Simulation summary

Crystal; Space group; Case; Method; (0001) out-of-plane strain [%]
MoSeS; P-3m1; +2.4% biaxial strain in the (0001) plane; PBE+D3(BJ); -0.870
Ti3Co3Ge2Si; P-62m; +0.5% biaxial strain in the (0001) plane; GGA-PBE; -0.604
Ta3Nb2VN6; P3; +2.4% biaxial strain in the (0001) plane; r²SCAN; -0.947
ZrSnTe4; P3m1; -1.6% biaxial strain in the (0001) plane; PBE+D3(BJ); 1.371